{"formula": "4H-SiC", "case": "missing Si atom neighboring interstitial F, 4H polytype, charge -2, spin 1/2, on the quasi-cubic site of Si, about Cs symmetry, nucleus: C with 3 Si at 1.77 Å, 3.55 Å from the atom with the most spin, mean of 2 alike", "xc": "HSE06", "isotropic HFCC for ¹³C [MHz]": 9.01, "¹³C anisotropic hyperfine parameter b (A∥ = a + 2b) [MHz]": 5.24, "net spin within the atom's Voronoi cell [electrons]": 0.052, "integrated s spin density inside the atomic PAW sphere [electrons]": 0.002, "integrated p spin density inside the atomic PAW sphere [electrons]": 0.028}
{"formula": "C", "sg": "Fd-3m", "case": "N on C's site next to a vacancy of C, charge -2, spin 1/2, about Cs symmetry, nucleus: C with 4 C at 1.54 to 1.56 Å, 2.46 Å from the atom with the most spin, mean of 2 alike", "xc": "r²SCAN on HSE06 geometries", "remark": "in a test radical the isotropic part was over 25% off the all-electron value", "isotropic HFCC for ¹³C [MHz]": 27.9, "¹³C anisotropic hyperfine parameter b (A∥ = a + 2b) [MHz]": 3.21}